Simulation summary

tetragonal Sc2HfAlC (P4/mmm) was studied in r2SCAN+SOC, where its density of states within about 0.2 eV of the Fermi energy equals 0.373 states/eV per atom.

Within HSE06, monoclinic Rb3Ag2AuCl6 (C2/m) is found to have a bulk modulus of 9 GPa.

monoclinic Cs3Rb5Se4 (Pm) was studied in PET-OMAD-S (machine-learned potential), where its Hill-averaged shear modulus G_H equals 3.77 GPa, its VRH-averaged elastic modulus E equals 10.32 GPa, its Poisson's ratio (Voigt–Reuss–Hill average) equals 0.367, its longitudinal wave speed c_L in a polycrystal equals 2.129 km/s, its transverse sound velocity v_t of the polycrystalline aggregate equals 0.975 km/s and its Θ_D (elastic) equals 95.81 K.

Within PBEsol, orthorhombic Ag3NbSe2Te2 (Cmm2) is found to have a volume per atom of 29.5 A^3/atom.

Within BEEF-vdW, orthorhombic YZrAg2 (Amm2) (remark: doubtful: it includes the strain energy of another functional's geometry) is found to have a formation enthalpy of -0.03 eV atom⁻¹.

tetragonal Ni2B (I4/mcm) was studied in r2SCAN (remark: without LO-TO splitting), where its highest optical phonon frequency at Γ equals 497 1/cm.

NbPt2Zn3 (P4/mmm) was studied in HSE12s, where its volume per atom equals 14.9 A^3/atom.

Within rev-vdW-DF2, cubic PdAlSn (F-43m) is found to have a volume per atom of 19.8 A^3/atom.